Relaxed structures from a DFT study of Sc on Ga's site at the threading screw (c-type) dislocation in GaN (P63mc)

They can include metastable forms and reference structures, such as a clean host or a free molecule. Learned potentials proposed many of the starting structures, and made any amorphous part.

The defect in the dipole's cell (Ga335N336Sc, charge -1, net moment 1 μB), relaxed in r2SCAN:
672
Lattice="17.5781 -19.2567 2.5678 20.6375 19.2567 -2.5087 0 0 10.3674" pbc="T T T"
N 15.388 13.312 -1.401
N 16.966 10.542 -1.342
N 23.316 10.561 -1.3
N 24.905 13.324 -1.286
N 20.142 10.553 -1.243
N 18.558 13.313 -1.193
N 21.733 13.321 -1.159
N 23.311 16.089 -0.987
Ga 13.747 8.715 -0.921
Ga 26.522 8.719 -0.878
N 20.144 16.079 -0.948
Ga 15.346 11.468 -0.808
Ga 15.338 5.959 -0.659
Ga 24.915 5.983 -0.671
Ga 16.937 8.712 -0.685
Ga 23.328 8.725 -0.663
Ga 24.93 11.47 -0.726
Ga 20.133 8.719 -0.597
Ga 18.538 11.462 -0.621
Ga 21.735 11.468 -0.595
Ga 16.944 14.214 -0.58
Ga 18.533 5.969 -0.509
Ga 21.725 5.978 -0.51
Ga 20.138 14.211 -0.461
Ga 23.331 14.218 -0.506
Ga 16.942 3.219 -0.326
Ga 20.13 3.228 -0.279
Ga 23.311 3.239 -0.345
N 4.258 3.244 -0.247
Ga 18.549 16.958 -0.242
Ga 21.725 16.963 -0.222
Ga 12.194 0.464 0.023
Ga 15.374 0.469 -0.007
Ga 18.55 0.472 0.003
Ga 21.712 0.482 0.007
Ga 24.851 0.5 -0.023
N 32.779 3.145 0.052
N 7.5 3.237 0.06
N 9.267 0.392 0.236
Ga 2.642 2.289 0.237
Ga 23.372 -2.264 0.368
Ga 5.835 2.29 0.356
Ga 34.444 2.256 0.401
N 28.279 -3.117 0.474
Ga 13.82 -2.286 0.484
N 31.215 5.936 0.501
N 9.053 5.96 0.502
Ga 26.562 -2.232 0.591
Sc 31.078 1.868 0.748
N 29.517 3.182 0.716
N 10.619 8.718 0.692
N 29.658 8.72 0.75
Ga 24.977 -5.011 0.771
N 8.952 -3.152 0.782
N 10.738 3.223 0.809
N 7.435 -5.933 0.927
Ga 12.242 -5.031 0.913
Ga 10.635 -2.247 0.943
Ga 9.052 2.391 0.874
Ga 32.847 4.947 0.859
Ga 7.396 5.04 0.873
N 28.05 5.969 0.949
N 12.218 5.956 0.971
N 13.788 8.712 1.035
Ga 26.572 -7.76 1.072
N 31.432 -3.146 1.129
Ga 8.986 7.791 1.147
N 26.483 8.732 1.078
N 15.388 11.458 1.146
Ga 10.65 -7.782 1.151
Ga 28.167 -4.951 1.169
N 24.902 11.495 1.229
N 5.825 -3.169 1.321
N 26.412 3.233 1.345
Ga 29.687 4.989 1.344
N 15.363 5.931 1.298
N 24.875 5.978 1.283
N 16.958 8.698 1.269
N 23.304 8.73 1.291
N 18.554 11.468 1.332
Ga 29.741 -7.763 1.436
Ga 9.067 -4.992 1.369
N 13.792 3.145 1.439
Ga 10.581 5.034 1.391
N 18.539 5.941 1.446
N 21.713 5.956 1.444
N 20.132 8.712 1.356
N 21.726 11.483 1.358
N 16.983 14.228 1.372
N 23.317 14.251 1.449
Ga 7.481 -7.781 1.507
N 34.558 -3.167 1.512
Ga 29.867 -2.066 1.519
Ga 12.161 7.8 1.533
N 20.146 14.236 1.492
N 27.793 0.472 1.624
N 16.956 3.173 1.63
N 23.29 3.196 1.61
Ga 28.112 7.797 1.56
Ga 13.752 10.555 1.638
Ga 31.338 -5.004 1.667
N 7.171 -0.375 1.667
N 20.128 3.187 1.677
Ga 26.524 10.561 1.724
N 18.565 16.995 1.71
N 21.729 17.001 1.733
Ga 5.884 -5.037 1.791
N 4.183 -0.393 1.81
Ga 26.5 5.08 1.827
Ga 15.34 7.794 1.837
Ga 15.361 13.279 1.828
Ga 7.405 -2.256 1.894
N 1.06 -0.412 1.857
N 36.141 -0.413 1.92
N 33.019 -0.322 1.852
N 15.399 0.399 1.949
N 24.862 0.42 1.936
Ga 28.012 2.306 1.876
Ga 13.745 5.036 1.868
Ga 24.92 7.82 1.855
Ga 16.945 10.539 1.887
Ga 23.333 10.562 1.931
Ga 24.935 13.315 1.942
N 30.107 -0.153 1.953
N 12.245 0.295 1.978
N 18.56 0.422 1.958
N 21.72 0.43 1.963
Ga 18.537 7.798 1.996
Ga 21.731 7.809 2.003
Ga 20.139 10.55 1.987
Ga 18.546 13.29 2.035
Ga 32.954 -2.254 2.13
Ga 12.225 2.224 2.056
Ga 16.94 5.049 2.097
Ga 23.321 5.066 2.084
Ga 21.739 13.302 2.07
Ga 4.263 -2.282 2.193
N 2.634 2.353 2.193
Ga 20.132 5.057 2.162
Ga 23.334 16.055 2.241
N 15.405 -16.042 2.323
N 18.621 -16.023 2.259
N 17.003 -2.338 2.278
N 20.187 -2.328 2.257
N 23.379 -2.327 2.328
Ga 8.811 0.347 2.31
Ga 15.37 2.292 2.318
Ga 24.899 2.32 2.268
N 5.814 2.382 2.306
Ga 20.14 16.041 2.281
N 13.83 -2.362 2.436
Ga 18.547 2.303 2.395
Ga 21.725 2.312 2.391
N 34.466 2.363 2.371
N 17 -13.296 2.514
N 20.215 -13.284 2.516
N 18.602 -5.076 2.484
N 21.798 -5.068 2.528
N 18.605 -10.553 2.612
N 17.004 -7.82 2.635
N 20.206 -7.811 2.617
N 15.411 -5.085 2.587
N 26.596 -2.341 2.567
Ga 2.625 0.464 2.595
Ga 5.73 0.475 2.588
N 13.777 -13.315 2.676
N 23.428 -13.284 2.693
N 15.396 -10.565 2.695
N 21.813 -10.545 2.685
N 24.994 -5.056 2.726
Ga 16.988 -0.454 2.699
Ga 20.151 -0.446 2.699
Ga 23.309 -0.435 2.718
Ga 26.47 -0.421 2.721
Ga 34.588 0.462 2.692
Ga 37.703 0.457 2.674
Ga 17.023 -16.977 2.811
N 13.807 -7.826 2.803
N 23.407 -7.802 2.751
Ga 13.837 -0.459 2.754
N 8.968 2.274 2.83
N 31.227 2.45 2.796
N 7.426 5.066 2.827
N 32.854 5.097 2.822
N 12.193 -10.555 2.924
N 25.016 -10.543 2.914
N 12.23 -5.096 2.866
N 10.679 -2.423 2.903
Ga 31.647 0.578 2.92
N 26.599 -7.789 3.028
Ga 18.602 -3.205 2.976
Ga 21.783 -3.194 3.007
Ga 4.212 3.217 2.98
Ga 15.411 -14.24 3.139
Ga 18.608 -14.223 3.067
N 10.61 -7.78 3.108
N 28.192 -5.047 3.125
Ga 15.435 -3.215 3.068
Ga 10.716 -0.536 3.111
N 9.033 7.776 3.105
Ga 21.797 -14.216 3.15
Ga 17.012 -11.479 3.246
Ga 20.201 -11.466 3.244
Ga 17.02 -5.968 3.206
Ga 20.2 -5.955 3.18
Ga 24.973 -3.169 3.169
Ga 15.424 -8.733 3.349
Ga 18.609 -8.717 3.26
Ga 21.794 -8.706 3.322
Ga 23.382 -5.942 3.304
N 9.014 -4.996 3.33
Ga 7.383 3.186 3.273
Ga 32.884 3.236 3.269
N 29.631 5.028 3.301
Ga 13.818 -11.496 3.4
Ga 23.386 -11.461 3.402
N 29.784 -7.778 3.393
Ga 13.849 -5.985 3.389
Ga 12.3 -3.246 3.368
N 29.882 -2.444 3.439
N 10.627 4.978 3.353
Ga 24.975 -8.701 3.532
N 7.437 -7.76 3.464
N 12.203 7.762 3.492
N 28.067 7.791 3.517
Ga 12.235 -8.723 3.58
Ga 26.555 -5.936 3.589
N 31.412 -5.056 3.616
N 13.789 10.539 3.595
Ga 10.646 -11.498 3.697
Ga 10.656 -5.944 3.734
N 5.852 -4.984 3.749
Ga 28.167 -3.202 3.655
Ga 8.981 5.936 3.726
Ga 31.286 5.934 3.721
N 26.49 10.561 3.68
N 27.962 2.295 3.82
N 13.791 4.992 3.826
N 26.45 5.058 3.783
N 15.373 7.771 3.793
N 24.891 7.809 3.81
N 16.966 10.54 3.841
N 15.383 13.307 3.78
Ga 9.065 -8.709 3.912
Ga 28.15 -8.695 3.861
N 7.436 -2.173 3.853
Ga 29.741 -0.592 3.921
Ga 29.667 3.187 3.906
N 18.548 7.784 3.949
Ga 10.572 8.714 3.919
N 20.142 10.552 3.94
N 23.315 10.564 3.885
N 24.903 13.325 3.898
Ga 29.743 -5.939 4.015
Ga 9.083 -3.171 3.987
N 12.239 2.181 4.001
Ga 10.565 3.146 4.002
N 23.296 5.043 4.038
N 21.721 7.797 3.956
Ga 29.703 8.709 3.976
N 18.558 13.308 3.988
N 21.731 13.322 4.024
N 33 -2.251 4.078
N 4.267 -2.234 4.149
N 16.959 5.017 4.051
N 20.13 5.031 4.115
Ga 7.482 -5.938 4.154
N 24.861 2.287 4.223
Ga 12.152 5.943 4.198
Ga 28.109 5.958 4.173
N 20.134 16.079 4.236
N 23.307 16.09 4.197
N 15.374 2.25 4.272
N 18.546 2.267 4.35
N 21.712 2.277 4.345
Ga 13.747 8.712 4.263
Ga 26.523 8.721 4.305
Ga 31.369 -3.255 4.354
Ga 15.345 11.464 4.376
Ga 5.905 -3.18 4.546
N 2.665 0.504 4.547
N 5.861 0.538 4.521
Ga 15.339 5.958 4.525
Ga 24.914 5.989 4.515
Ga 16.937 8.71 4.498
Ga 23.327 8.728 4.522
Ga 24.93 11.471 4.458
N 34.542 0.489 4.647
N 37.705 0.495 4.627
Ga 26.494 3.261 4.571
Ga 20.133 8.718 4.587
Ga 18.539 11.459 4.562
Ga 21.734 11.469 4.589
Ga 16.945 14.202 4.6
Ga 34.531 -3.227 4.728
N 13.77 -0.51 4.71
N 16.964 -0.492 4.654
N 20.139 -0.483 4.653
N 23.292 -0.48 4.671
N 26.39 -0.474 4.681
Ga 13.738 3.206 4.662
Ga 18.534 5.968 4.675
Ga 21.726 5.979 4.674
Ga 20.136 14.209 4.723
Ga 23.33 14.218 4.678
N 17.026 -16.913 4.769
N 31.358 0.405 4.798
Ga 23.315 3.243 4.837
N 18.588 -3.23 4.931
Ga 7.513 -0.405 4.907
Ga 28.016 0.515 4.857
N 4.26 3.245 4.937
Ga 16.944 3.218 4.858
Ga 20.132 3.227 4.906
Ga 18.532 16.95 4.94
N 18.613 -14.171 5.022
N 15.385 -3.236 5.024
N 21.79 -3.224 4.964
Ga 4.272 -0.45 5.045
Ga 21.718 16.962 4.962
N 15.415 -14.174 5.095
N 21.808 -14.163 5.104
N 20.205 -5.965 5.135
N 25.001 -3.217 5.13
Ga 1.079 -0.463 5.089
Ga 32.963 -0.524 5.125
N 10.466 -0.406 5.091
N 17.009 -11.442 5.199
N 20.211 -11.436 5.197
N 18.608 -8.705 5.213
N 17 -5.971 5.16
Ga 36.121 -0.475 5.154
Ga 12.195 0.464 5.207
Ga 15.376 0.47 5.177
Ga 18.554 0.472 5.188
Ga 21.722 0.484 5.193
Ga 24.867 0.516 5.156
N 7.501 3.237 5.244
N 32.844 3.223 5.234
N 15.403 -8.709 5.303
N 21.813 -8.702 5.276
N 13.793 -5.97 5.345
N 23.412 -5.961 5.261
N 12.165 -3.211 5.332
N 13.807 -11.443 5.356
N 23.413 -11.443 5.357
N 9.267 0.391 5.421
Ga 2.645 2.29 5.421
Ga 15.433 -16.051 5.548
Ga 18.615 -16.046 5.487
N 12.198 -8.71 5.537
N 25.016 -8.71 5.49
Ga 16.999 -2.285 5.507
Ga 20.184 -2.279 5.485
Ga 5.836 2.29 5.54
N 26.616 -5.949 5.551
N 28.247 -3.167 5.625
Ga 23.371 -2.262 5.555
Ga 34.481 2.263 5.592
Ga 17.017 -13.301 5.743
Ga 20.199 -13.293 5.745
N 10.606 -11.47 5.655
N 10.591 -5.942 5.693
Ga 18.604 -5.037 5.714
Ga 13.821 -2.285 5.668
N 9.053 5.959 5.686
N 31.234 5.952 5.683
Ga 18.608 -10.545 5.842
N 28.198 -8.716 5.819
Ga 20.201 -7.787 5.847
Ga 15.421 -5.043 5.817
Ga 21.791 -5.027 5.758
Ga 26.559 -2.237 5.762
Ga 13.835 -13.301 5.896
Ga 23.381 -13.295 5.919
Ga 15.423 -10.551 5.924
Ga 21.794 -10.539 5.914
N 9.021 -8.707 5.869
Ga 17.015 -7.795 5.865
Ga 31.282 2.244 5.873
N 29.597 3.192 5.865
N 10.619 8.714 5.875
N 29.658 8.721 5.934
Ga 13.83 -7.8 6.033
Ga 23.388 -7.78 5.98
N 29.791 -5.941 5.974
Ga 24.975 -5.01 5.956
N 8.951 -3.151 5.966
N 10.739 3.222 5.993
Ga 24.98 -10.543 6.142
N 7.434 -5.931 6.11
Ga 12.242 -5.029 6.097
Ga 10.635 -2.247 6.126
Ga 9.053 2.39 6.058
Ga 7.397 5.039 6.057
Ga 32.878 5.008 6.071
N 28.067 5.953 6.131
Ga 12.236 -10.556 6.15
N 12.219 5.954 6.155
N 13.79 8.707 6.219
Ga 10.65 -7.78 6.334
Ga 26.567 -7.769 6.256
Ga 28.146 -4.982 6.35
N 31.39 -3.158 6.291
Ga 8.986 7.79 6.331
N 26.487 8.724 6.261
N 15.393 11.445 6.33
N 24.905 11.491 6.413
N 5.823 -3.168 6.505
N 26.487 3.17 6.527
Ga 29.712 4.998 6.521
N 15.366 5.928 6.482
N 24.898 5.953 6.469
N 16.961 8.692 6.452
N 20.137 8.705 6.54
N 23.313 8.719 6.476
N 18.56 11.457 6.515
N 21.731 11.477 6.542
Ga 29.738 -7.771 6.619
Ga 9.066 -4.991 6.553
N 13.794 3.144 6.623
Ga 10.582 5.033 6.574
N 18.544 5.937 6.63
N 21.722 5.948 6.628
N 16.997 14.205 6.553
N 23.32 14.249 6.633
Ga 7.481 -7.779 6.69
N 34.545 -3.184 6.683
Ga 29.724 -2.214 6.669
Ga 12.161 7.798 6.717
Ga 28.115 7.787 6.741
N 20.152 14.231 6.676
Ga 31.328 -5.017 6.845
N 28.227 0.349 6.838
N 16.962 3.171 6.815
N 23.32 3.184 6.794
Ga 13.754 10.549 6.823
N 7.17 -0.374 6.852
N 20.14 3.182 6.861
Ga 26.526 10.556 6.908
N 18.573 16.985 6.893
N 21.733 17 6.916
Ga 5.883 -5.036 6.974
N 1.046 -0.412 7.042
N 4.178 -0.392 6.995
Ga 28.131 2.281 7.026
Ga 26.527 5.045 7.009
Ga 15.342 7.791 7.021
Ga 24.93 7.805 7.039
Ga 15.372 13.265 7.012
Ga 7.404 -2.255 7.078
N 32.952 -0.415 7.059
N 36.103 -0.419 7.108
N 15.404 0.398 7.133
N 18.573 0.421 7.143
N 21.754 0.426 7.148
N 24.951 0.414 7.114
Ga 13.747 5.035 7.052
Ga 16.95 10.532 7.071
Ga 23.337 10.556 7.114
Ga 24.937 13.312 7.125
N 29.51 -0.313 7.195
N 12.248 0.294 7.162
Ga 12.226 2.224 7.24
Ga 18.54 7.794 7.18
Ga 21.736 7.803 7.187
Ga 20.144 10.544 7.171
Ga 18.556 13.278 7.22
Ga 32.925 -2.323 7.325
Ga 16.943 5.047 7.281
Ga 20.138 5.053 7.346
Ga 23.332 5.057 7.269
Ga 21.744 13.298 7.254
N 18.627 -16.02 7.442
Ga 4.26 -2.282 7.377
N 20.196 -2.327 7.44
N 2.631 2.352 7.377
Ga 23.337 16.053 7.424
N 15.419 -16.026 7.506
N 17.007 -2.337 7.461
N 23.4 -2.325 7.513
Ga 8.81 0.347 7.495
Ga 15.373 2.292 7.502
Ga 24.935 2.31 7.46
N 34.458 2.331 7.55
N 5.813 2.382 7.489
Ga 20.147 16.037 7.463
N 13.832 -2.362 7.619
Ga 18.554 2.302 7.58
Ga 21.742 2.309 7.575
N 17.008 -13.29 7.698
N 20.218 -13.282 7.699
N 18.605 -5.073 7.668
N 21.803 -5.064 7.712
N 26.64 -2.361 7.735
N 18.608 -10.55 7.796
N 17.007 -7.817 7.818
N 20.208 -7.808 7.801
N 15.413 -5.084 7.771
Ga 2.617 0.462 7.778
Ga 5.727 0.476 7.772
Ga 31.379 0.463 7.802
N 13.796 -13.295 7.857
N 23.429 -13.284 7.876
N 15.403 -10.557 7.878
N 21.815 -10.544 7.869
N 23.409 -7.799 7.935
N 25.001 -5.051 7.911
Ga 13.84 -0.459 7.938
Ga 16.995 -0.453 7.883
Ga 20.169 -0.445 7.881
Ga 23.357 -0.433 7.901
Ga 26.558 -0.441 7.885
Ga 34.516 0.432 7.881
Ga 37.678 0.451 7.856
N 31.24 2.365 7.871
Ga 17.032 -16.973 7.996
N 13.81 -7.823 7.987
N 12.231 -5.095 8.05
N 8.967 2.274 8.014
N 7.426 5.067 8.011
N 32.843 5.052 8.024
N 12.199 -10.548 8.108
N 25.016 -10.545 8.098
N 10.68 -2.422 8.086
N 26.599 -7.794 8.212
Ga 18.608 -3.203 8.16
Ga 21.795 -3.189 8.191
Ga 4.21 3.216 8.163
Ga 15.422 -14.23 8.326
Ga 18.613 -14.22 8.252
Ga 21.798 -14.216 8.334
N 10.61 -7.779 8.292
N 28.194 -5.068 8.312
Ga 15.438 -3.214 8.252
Ga 10.717 -0.536 8.294
N 9.033 7.778 8.289
Ga 17.016 -11.475 8.43
Ga 20.203 -11.464 8.428
Ga 18.611 -8.714 8.444
Ga 17.023 -5.965 8.39
Ga 20.203 -5.952 8.364
Ga 24.999 -3.162 8.357
Ga 15.428 -8.728 8.533
Ga 21.796 -8.704 8.506
Ga 23.387 -5.938 8.488
N 9.014 -4.996 8.514
Ga 7.382 3.186 8.457
Ga 32.865 3.162 8.472
N 10.627 4.979 8.536
N 29.626 5.014 8.487
Ga 13.827 -11.481 8.586
Ga 23.386 -11.461 8.587
N 7.437 -7.761 8.648
N 29.786 -7.79 8.577
Ga 13.85 -5.982 8.573
Ga 12.301 -3.245 8.552
N 29.917 -2.527 8.606
Ga 24.974 -8.703 8.717
N 12.203 7.764 8.676
N 28.067 7.786 8.698
Ga 12.237 -8.718 8.764
Ga 26.553 -5.944 8.779
N 31.423 -5.085 8.796
N 13.79 10.543 8.78
Ga 10.649 -11.486 8.882
Ga 10.656 -5.944 8.918
N 5.853 -4.984 8.933
Ga 28.185 -3.237 8.876
Ga 8.981 5.938 8.91
Ga 31.284 5.921 8.912
N 26.491 10.558 8.863
Ga 28.15 -8.699 9.045
N 7.437 -2.173 9.037
N 27.945 2.237 8.979
N 13.791 4.993 9.01
N 26.453 5.038 8.963
N 15.372 7.773 8.977
N 24.893 7.802 8.992
Ga 9.065 -8.708 9.096
Ga 29.614 3.195 9.108
N 18.548 7.785 9.133
N 21.721 7.796 9.14
Ga 10.573 8.717 9.102
Ga 29.751 -5.953 9.2
Ga 9.084 -3.171 9.17
Ga 29.671 -0.741 9.227
N 12.238 2.181 9.185
Ga 10.564 3.146 9.185
N 16.958 5.018 9.235
N 23.295 5.039 9.221
Ga 29.702 8.704 9.161
Ga 7.483 -5.939 9.337
N 33.03 -2.329 9.261
N 4.268 -2.234 9.332
N 20.129 5.031 9.299
N 24.853 2.275 9.41
Ga 12.152 5.944 9.382
Ga 28.1 5.959 9.363
N 15.373 2.25 9.456
N 18.543 2.267 9.533
N 21.707 2.276 9.528
Ga 31.391 -3.294 9.557
Ga 5.906 -3.181 9.73
N 31.309 0.172 9.678
N 2.663 0.503 9.73
N 5.86 0.538 9.704
N 16.961 -0.492 9.837
N 20.132 -0.485 9.834
N 23.274 -0.485 9.849
N 26.321 -0.532 9.814
N 34.519 0.464 9.826
N 37.697 0.49 9.808
Ga 13.736 3.207 9.845
Ga 26.492 3.241 9.761
Ga 34.556 -3.256 9.921
N 13.768 -0.51 9.894
N 17.02 -16.919 9.952
N 18.587 -3.231 10.115
N 21.789 -3.226 10.147
Ga 7.513 -0.404 10.09
Ga 27.942 0.446 10.11
N 18.609 -14.175 10.206
N 15.384 -3.238 10.208
Ga 32.925 -0.561 10.215
Ga 4.271 -0.45 10.228
N 15.407 -14.188 10.281
N 21.807 -14.163 10.288
N 16.999 -5.973 10.344
N 20.204 -5.967 10.318
N 25.005 -3.222 10.318
Ga 1.076 -0.463 10.269
Ga 36.11 -0.48 10.33
N 10.465 -0.406 10.274
N 17.006 -11.448 10.384
N 20.21 -11.437 10.381
N 18.606 -8.707 10.397
N 23.413 -5.963 10.444
N 13.801 -11.459 10.542
N 23.414 -11.442 10.541
N 15.401 -8.715 10.488
N 21.813 -8.703 10.46
N 13.792 -5.972 10.529
N 12.164 -3.212 10.515
Ga 15.42 -16.07 10.734
Ga 18.609 -16.051 10.671
N 12.197 -8.715 10.721
N 25.019 -8.706 10.675
N 26.628 -5.935 10.739
Ga 16.998 -2.286 10.69
Ga 20.183 -2.28 10.668
N 10.605 -11.482 10.84
Ga 17.01 -13.309 10.927
Ga 20.196 -13.295 10.929
N 10.591 -5.944 10.877
Ga 18.604 -5.038 10.898
Ga 21.792 -5.029 10.941
Ga 18.605 -10.548 11.026
N 28.201 -8.711 11.003
Ga 17.013 -7.798 11.049
Ga 20.201 -7.788 11.031
Ga 15.421 -5.044 11.001
Ga 13.824 -13.322 11.089
Ga 23.38 -13.294 11.103
Ga 15.418 -10.56 11.109
Ga 21.793 -10.539 11.098
N 9.021 -8.711 11.053
Ga 13.829 -7.803 11.217
Ga 23.389 -7.78 11.164
N 29.801 -5.929 11.159
Ga 12.234 -10.563 11.335
Ga 24.981 -10.54 11.326
